formula  space group  case  functional  remark  result
Sc3Mn2Zn  P4/mmm, #123  -  DFT-HSE06  doubtful  bulk elastic modulus 66 GPa
InGa2Al3Sb6  P3m1, #156  biaxially strained by +1% in the (11-20) plane  r2SCAN+SOC  -  E_strained − E_unstrained 2.078 meV/atom; half-trace of the in-plane stress tensor (compression negative) 1.091 GPa
Cd3SSe2  P3m1, #156  -  DFT-HSE06  -  computed bandgap 1.6 eV
YScO3  R3c, #161  -  PET-MAD-S 1.6 (machine-learned potential)  -  average volume per atom 13 A^3/atom
ScTiZr6Cu4  I4mm, #107  -  r2SCAN+D3(BJ)  -  E_f -0.1 eV atom⁻¹
Ba3Ca3Se5S  Cm, #8  -  DFT-PBEsol  -  mean clamped-ion dielectric constant 5.704; n_avg (long-wavelength limit, mean over directions) 2.388
Sc3VO4Cl4  Fmm2  -  DFT (LDA)  doubtful: it includes the strain energy of another functional's geometry  ΔH_mix relative to ScOCl (Pmmn) and VOCl (Pmmn) 25.64 meV/atom
In4PBi2Sb  P-4m2  -  r2SCAN+D4  -  E_f -0.1 eV atom⁻¹
Pd5Pb  C2/m, #12  -  LAK  -  near-Fermi-level density of states (DOS, window half-width ≈ 0.2 eV) 0.542 states/eV per atom
PdIn  R-3m, #166  -  DFT-r2SCAN  doubtful: the k-mesh, or the interpolation on it, may be too coarse  unit-cell edge length a 4.611 Å; cell parameter along the c axis 5.685 Å
K2Li4PSb  Pmm2, #25  -  DFT-r2SCAN  -  E_f -0.7 eV atom⁻¹
Y5Zn  P4/mmm, #123  -  vdW-DF3-opt1  -  average volume per atom 28 A^3/atom